Within r2SCAN, Sc2NiPd (P4/mmm) is found to have a colour CIELAB (L*) of 69, a colour CIELAB (a*) of 4, a colour CIELAB (b*) of 10 and a colour CIELAB (C*) of 11.
In2AuSc (No. 139) was studied in r2SCAN, where its colour CIELAB (L*) equals 85, its colour CIELAB (a*) equals 0.00, its colour CIELAB (b*) equals 7 and its colour CIELAB (C*) equals 7.
Mo2CaGe2C (No. 123) was studied in r2SCAN, where its colour CIELAB (L*) equals 77, its colour CIELAB (a*) equals -2, its colour CIELAB (b*) equals 8 and its colour CIELAB (C*) equals 8.
Zn5Y6Ge (No. 65) was studied in r2SCAN, where its colour CIELAB (L*) equals 78, its colour CIELAB (a*) equals 1, its colour CIELAB (b*) equals 1 and its colour CIELAB (C*) equals 1.
AuLaAs (No. 194) was studied in r2SCAN, where its colour CIELAB (L*) equals 70, its colour CIELAB (a*) equals 6, its colour CIELAB (b*) equals -5 and its colour CIELAB (C*) equals 8.
Zn12Ag6Mg (No. 166) was studied in r2SCAN, where its colour CIELAB (L*) equals 88, its colour CIELAB (a*) equals 0.00, its colour CIELAB (b*) equals -4 and its colour CIELAB (C*) equals 4.
AlAuAg2 (No. 129) was studied in r2SCAN, where its colour CIELAB (L*) equals 88, its colour CIELAB (a*) equals -2, its colour CIELAB (b*) equals 0.00 and its colour CIELAB (C*) equals 2.
Within r2SCAN, AuRhTi2 (No. 123) is found to have a colour CIELAB (L*) of 78, a colour CIELAB (a*) of 2, a colour CIELAB (b*) of 3 and a colour CIELAB (C*) of 4.
Within r2SCAN, Zn2Pt3Zr (No. 164) is found to have a colour CIELAB (L*) of 77, a colour CIELAB (a*) of 4, a colour CIELAB (b*) of 8 and a colour CIELAB (C*) of 9.
Pd2CaGe (No. 62) was studied in r2SCAN, where its colour CIELAB (L*) equals 76, its colour CIELAB (a*) equals -3, its colour CIELAB (b*) equals 4 and its colour CIELAB (C*) equals 5.
Within r2SCAN, Ga2PdHf2 (No. 127) is found to have a colour CIELAB (L*) of 75, a colour CIELAB (a*) of -1, a colour CIELAB (b*) of 0.00 and a colour CIELAB (C*) of 1.
AgNi2Se3 (P-3m1) was studied in r2SCAN, where its colour CIELAB (L*) equals 77, its colour CIELAB (a*) equals 0.00, its colour CIELAB (b*) equals 2 and its colour CIELAB (C*) equals 2.